DFT results

Calculations on a free-standing (110) film of 8 cation layers cut from polar orthorhombic (Pca21) Hf0.5Zr0.5O2 (polar axis c, Hf and Zr in alternate planes, at -3% biaxial strain, bare) with one-shot HSE06 on r2SCAN+rVV10 orbitals and geometries (remark: not checked against measurements; it may have no barrier to the lower form; only metastable; the k-mesh can miss a band edge) yield an electron affinity (from the bulk band edge, mean of both faces) of 1.00 eV.